DFT results

[PBEsol on r2SCAN geometries] clean Si(100) surface with the p(2×2) buckled-dimer reconstruction, one impact of a neutral 50 eV Ne atom, normal incidence, impact line 1.79 Å from a top Si atom and 0.84 Å from another Si atom 1.4 Å below the top, slab at 0 K, at peak force on the projectile (remark: not checked against measurements; one trajectory, not a mean): potential energy (relative to the slab at rest and the projectile far away) = 14.33 eV
[r2SCAN] amorphous SiO2 covered with Si-CH3 at 4.1 per 100 Å², one impact of a neutral 35 eV Ar atom, incident along the surface normal, impact point 0.1 Å from the centre of the widest gap among the topmost atoms, path 1.83 Å from O at 1.7 Å below the top and 1.53 Å from O at 2.5 Å below the top, substrate at 0 K, snapshot at maximum force on the projectile (remark: not checked against measurements; one trajectory, not a mean; a learned potential made the glass): potential energy (relative to the slab at rest and the projectile far away) = 15.50 eV